With r2SCAN+rVV10, we obtain for a two-dimensional (2D) nanosheet of monoclinic GaIn$_3$Se$_4$ (space group Cm) (thickness 1 layer) (remark: doubtful) an ionization potential of 6.13 eV.
Calculations on tetragonal Ga$_{10}$PdSr$_2$ (space group I4/mmm) with DFT-r2SCAN yield a volume of 20.0 Å³/atom.
With HISS, we obtain for a (100) slab of orthorhombic K$_2$O$_4$PTl (space group Imm2) (14.2 Å slab) an ionization potential of 6.57 eV.
With PET-MAD-S 1.6 (machine-learned potential), we obtain for monoclinic HgSe$_2$Zn (space group Cm) a formation energy of -0.55 eV/atom.
Calculations on monoclinic C$_7$Ta$_6$W (space group C2/m) with DFT-PBEsol yield a density of states within about 0.4 eV of the Fermi level of 0.340 states/eV per atom, a shear modulus (Hill average) of 221.1 GPa, a Young's modulus (Hill average) of 548.2 GPa, a Poisson's ratio (Hill average) of 0.240, a longitudinal speed of sound in a polycrystal of 6.601 km/s and a transverse speed of sound in a polycrystal of 3.863 km/s.
With DFT-PBEsol, we obtain for orthorhombic CaMgP$_2$Sr (space group Cmc2$_1$) (remark: without LO-TO splitting) a highest zone-center phonon of 349 cm-1.
With DFT-PBEsol, we obtain for a (100) slab of monoclinic Ni$_7$Rh$_3$ (space group C2/m) (12.7 Å slab) a density of states within about 0.2 eV of the Fermi level of 1.745 states/eV per atom, a spin polarisation near the Fermi level of -40.45 % and a largest spin moment on one atom of 0.869 μB.
Calculations on a (110) slab of tetragonal Al$_3$FeRh$_2$ (space group P4/mmm) (8.3 Å slab) with PBEsol+DMFT yield a computed band gap of 0.00 eV.